O vacancy near the Al2O3/As-terminated GaAs(001) interface, 4.0 Å into the amorphous Al2O3 from interface 1, the upper As-terminated (001) face of GaAs against Al2O3, at a site bonded to 3 Al / DFT-HSE06 (remark: one site in one model; shallow levels aren't counted; a lower structure may be missing) / stable charge state q at E_F = E_V (GaAs): 2 e / q (E_F at GaAs CBM): 0.00 e